First-principles data

Within RPBE//rev-vdW-DF2, HCO adsorbed on Mo(111) (remark: the same calculation in rev-vdW-DF2 missed its lab check) is found to have an E$_{form}$ (ref. CH$_{4}$(g), H$_{2}$O(g), H$_{2}$(g)) of 1.39 eV.
subsurface interstitial H under the Si-terminated CoSi2(111) surface (2.0 H atoms/nm², most stable site up to 2.58 Å deep) was studied in rev-vdW-DF2 (remark: this method missed its lab check on pure metals; the thin clean slab is slightly more stable with its upper planes slid), where its incorporation energy of H with μ_H = ½ E(H$_{2}$) (gas-phase molecule, negative if exothermic) equals 0.77 eV and its energy with respect to surface-adsorbed H equals 1.13 eV.
Within optB88-vdW//r²SCAN+rVV10, the reaction BuSH → SBu* + H* (by S-H scission; BuSH = butanethiol) on amorphous Ta$_{2}$O$_{5}$ surface bearing 4.7 OH groups per nm² (in-plane cell area 1.27 nm²) (remark: not checked against measurements; one patch of a glass that a learned potential made; the slab has a lower form) is found to have a reaction energy before product desorption, relative to the separated reactants of -0.81 eV.
Within DFT (r2SCAN), an In atom (with a share of the trapped electrons; neighbours O at 2.07, 2.21, 2.29 and 2.32 Å; nearest metal Zn at 2.80 Å; 1.55 Å from the defect) at an O vacancy (charge 0; the missing O was bonded to 2 In and 2 Zn; nearest metals In at 1.6 Å, In at 1.9 Å, Zn at 2.4 Å, Zn at 3.1 Å and Ga at 3.6 Å) in InGaZnO$_{4}$ (amorphous, low density, 5.53 g/cm³) (remark: a learned potential made the glass) is found to have an additional s electron count in the atom's sphere compared with its defect-free value of 0.13.
Within PBEsol ΔSCF on HSE06 geometries, an Al atom (bonded to 4 O at 1.74 to 1.83 Å; 3.4 Å from the defect's centre; 1.9 Å into the amorphous Al2O3 from the interface at the N face (000-1) of Al0.25Ga0.75N) at an O vacancy (charge +2; 2.9 Å into the amorphous Al2O3 from the interface at the N face (000-1) of Al0.25Ga0.75N) in a stack of Al$_{2}$O$_{3}$/Al$_{0.25}$Ga$_{0.75}$N(0001) interface (remark: atoms' shifts narrowly missed their lab check; one small model of the interface; the glass has partly ordered; includes a wider rearrangement of the stack; atoms move off their sites; the frozen core made Al's shifts 12% off in test molecules) is found to have a change in the same atom's Al 2p binding energy on introducing the defect of 1.78 eV, a contribution of initial-state effects to the aluminum 2p XPS shift compared with the same atom without the defect of 1.89 eV and a final-state component of the Al 2p CLS vs. the same atom in the defect-free cell of -0.11 eV.
The recoil ejection of O(CH3) from the surface of α-cristobalite SiO2(101) with 4.9 OCH3 per nm² (kick along the outward normal to the group O(CH3) as a whole, which has 1 O-Si bond to the surface and whose O lies 1.83 Å below the highest atom, 1.63 nm² cell at 0 K, one trajectory after a recoil of 7.224 eV) was studied in r²SCAN molecular dynamics, where its magnetic moment enclosed by the atom-centred spheres of the O(CH$_{3}$) at a simulation time of 7.94 fs equals 0.00 Bohr magnetons, its magnetic moment enclosed by the atom-centred spheres of the O(CH$_{3}$) at a simulation time of 18.71 fs equals 0.00 Bohr magnetons, its magnetic moment enclosed by the atom-centred spheres of the O(CH$_{3}$) at a simulation time of 32.19 fs equals 0.00 Bohr magnetons, its magnetic moment enclosed by the atom-centred spheres of the O(CH$_{3}$) at a simulation time of 54.69 fs equals 0.57 Bohr magnetons, its magnetic moment enclosed by the atom-centred spheres of the O(CH$_{3}$) at a simulation time of 89.19 fs equals 0.72 Bohr magnetons and its magnetic moment enclosed by the atom-centred spheres of the O(CH$_{3}$) at a simulation time of 132.69 fs equals 0.76 Bohr magnetons.
An O atom (bonded to 1 In, 1 Ga and 1 Zn at 1.84 to 2.12 Å) in amorphous oxide with a metal composition of In:Ga:Zn = 5:1:3 (defect-free, melt-quenched sample 2) was studied in r²SCAN with semicore states (remark: such values missed their lab check; a learned potential made the glass), where its ¹⁷O quadrupole coupling constant (C_Q) equals 4.89 MHz.
The reaction F* + H* → HF (ligand's removal by adsorbed hydrogen; following HF → F* + H*) on Cu(111) clean surface (in-plane supercell area 0.88 nm²) was studied in r²SCAN+rVV10, where its Bader charge on the reacting F atom in the transition state equals -0.67 e and its Bader charge on the reacting H atom in the transition state equals 0.14 e.
Within ωB97M-V/SMD//B3LYP-D4, the intermediate in the aqueous oxidation of the Si-Si bond of Si(OH)3-SiH3 (a cluster model of silicon) by H2O2 with HF (3 further explicit waters, etchant at 1 mol/L, its parts already together, multistep oxidation; at this point: adduct) is found to have a Wiberg index of the scissile Si–Si bond to the leaving group of 0.84, an IAO net charge q(Si) of the central atom of 1.52 e and a q$_{IAO}$(leaving Si) of 0.28 e.
thermal ALD of Ru on the Ru(0001) surface from alternating pulses of [RuCl2(CO)3]2 and SiH4 (doses: 10 Pa for 2 s then 100 Pa for 10 s, with 5 s purges) was studied in a mean-field microkinetic model on RPBE//rev-vdW-DF2 (worse than guessing on published processes) (remark: this model missed its lab check; the model has no sink for the precursor's carbon, so any that stays limits growth; some by-products' volatility is assumed; self-limited growth), where its net growth per cycle (GPC) of Ru at 100 °C equals 13 atoms/nm², its net growth per cycle (GPC) of Ru at 200 °C equals 18 atoms/nm², its net growth per cycle (GPC) of Ru at 300 °C equals 19 atoms/nm² and its net growth per cycle (GPC) of Ru at 400 °C equals 22 atoms/nm².
Within r²SCAN+rVV10, a slab model of the orthorhombic Pca21 HfO$_{2}$ (001) surface (free-standing, 2 cation layers) (bare slab, polar direction along c, face labels follow the polarization of the bulk-truncated structure) (remark: not checked against measurements) is found to have a bulk energy difference ΔE, parent phase minus monoclinic (P21/c) phase of 44.8 meV per cation.
atomic H adsorbed on Ge(100)-(2×1), with one H on each dimer atom (adsorbate loading of 0.78 per nm²) was studied in rev-vdW-DF2//r²SCAN+rVV10 (remark: not checked against measurements; at best metastable, as a reacted form is lower in r2SCAN+rVV10; a bond of the surface opens), where its adsorption energy, defined as E(adsorbate/surface) − E(surface) − E(free adsorbate) equals -1.43 eV and its adsorption energy with respect to 1/2 H$_{2}$(g) equals 1.00 eV.
a single gas-phase pair of neutral Re and Au atoms (lowest-energy state found, separate α and β spatial orbitals) was studied in scalar-relativistic r²SCAN, where its 2M_S at R = 0.45 Å equals 0.00, its 2M_S at R = 0.5 Å equals 2, its 2M_S at R = 0.6 Å equals 2, its 2M_S at R = 0.7 Å equals 4, its 2M_S at R = 0.8 Å equals 4 and its 2M_S at R = 0.9 Å equals 4.
Within ωB97X-D3(BJ), gaseous InBr3(thf)⁺ (doublet, cation of: tribromo(tetrahydrofuran)indium) is found to have a net Hirshfeld charge on the In atom of 0.59 e, a lowest net atomic charge on Br from Hirshfeld population analysis of -0.09 e, a maximum Hirshfeld atomic charge q$_{max}$(Br) of 0.06 e, a Hirshfeld charge on the tetrahydrofuran ligand of 0.38 e, an unpaired spin population on indium from Hirshfeld analysis of 0.01 and a min. Hirshfeld spin on one Br atom of 0.00.
monoclinic ZrO$_{2}$ with a (-111) twin boundary was studied in DFT-PBEsol (remark: not checked against measurements; may depend on the cell's size), where its separation energy equals 1.37 J/m2.
Within ωB97M-V/SMD//B3LYP-D4, the first intermediate in the aqueous cleavage of the Si-Si bond of SiH2(OH)-SiH(SiH3)2 (a cluster model of silicon) by HF2⁻ (3 further explicit waters, etchant at 1 mol/L, associative path; at this point: adduct) is found to have a Wiberg index of the scissile Si–Si bond to the leaving group of 0.92, an IAO net charge q(Si) of the central atom of 0.95 e, a q$_{IAO}$(leaving Si) of -0.05 e and a Wiberg bond order of the new Si–F bond of 0.41.
Within rev-vdW-DF2, BH$_{2}$(ad) on a Rh(111) slab preloaded with 1.3 acac ligands per nm² (1.57 nm² cell, acac: acetylacetonate) (remark: a bond is so stretched that an adsorbate may be little more than its pieces) is found to have a net charge of the adsorbed species by Bader analysis of 0.12 e, an adsorption-induced work function change of 0.00 eV and a largest harmonic frequency of the adsorbed species of 2499 1/cm.
Within r²SCAN+rVV10//rev-vdW-DF2, EtCpH adsorbed on Ru/Si-terminated CsCl-type RuSi(110) (EtCpH: 1-ethylcyclopentadiene) (remark: the same calculation in rev-vdW-DF2 missed its lab check on binding energies) is found to have a Gibbs free energy change on adsorption (harmonic) at 200 °C and 10 Pa of -0.12 eV, a Gibbs free energy change on adsorption (harmonic) at 300 °C and 10 Pa of 0.18 eV and a Gibbs free energy change on adsorption (harmonic) at 400 °C and 10 Pa of 0.48 eV.
Within harmonic transition-state theory on rev-vdW-DF2, the reaction SiBrI* → SiI* + Br* on Si/Ti-terminated C54-TiSi2(131) (axes a < b < c) (remark: this method missed its lab check on barriers; a bond is so stretched that an adsorbate may be little more than its pieces; the barrier may be far too high, as the path may not begin at the reactant's lowest pose; the saddle is mainly another motion than the bond's breaking) is found to have a log10 of the rate constant of the forward reaction in s⁻¹ at 200 °C of 3.6, a log10 of the rate constant of the forward reaction in s⁻¹ at 300 °C of 5.2 and a log10 of the rate constant of the forward reaction in s⁻¹ at 400 °C of 6.3.
the Σ = 11 (113) symmetrical [1-10] tilt boundary in f.c.c. aluminum was studied in DFT (r2SCAN) (remark: this method missed its lab check), where its GBE equals 0.238 J/m2 and its area-normalised excess volume equals 0.19 Å.
Within hybrid DFT (HSE06), Ag hopping between interstitial positions in monoclinic gallium oxide (path: the lowest for long-range travel along one line, charge +1) (remark: not checked against measurements) is found to have a migration barrier E$_{m}$ of 0.07 eV, an activation volume for migration (positive when the barrier increases with pressure) of -0.3 Å3, a strain derivative of the migration barrier for biaxial strain in the (001) plane (tensile positive) of -13 meV/% and a dE_m/dε (uniaxial stress ∥ [100], tensile ε > 0) of -5 meV/%.
Within r²SCAN+rVV10, the ligand transfer F* + Al(CH3)3 → CH3* + AlF(CH3)2, which hands CH3 to a top Al atom (originally bonded to 3 O and 3 F) on fluorinated alpha-Al$_{2}$O$_{3}$(0001), 15.3 F/nm² (1.37 nm² slab cell) (remark: a surface atom is also pulled from its site; the product has a lower form) is found to have a length of the newly formed C-Al bond in the product of 1.91 Å.
the reaction cyclo[C(CH2CH3)(SiCl)CHCHCHCH]* → cyclo[C(CH2CH3)(Si)CHCHCHCH]* + Cl* on Si-terminated NiSi2(111) was studied in r²SCAN+rVV10//rev-vdW-DF2 (remark: not checked against measurements), where its reaction energy relative to isolated adsorbed species, without coadsorbate interactions equals -0.11 eV.
Within r²SCAN with HSE06 band edges, the point defect $\mathrm{Ar_{i}}$ in C-type yttrium oxide (remark: the carriers may be the host's own; a lower state may be missing; the guest may have taken a host atom's site; a further charge may be stable) is found to have an upper limit of the stable charge-state range of 2 e.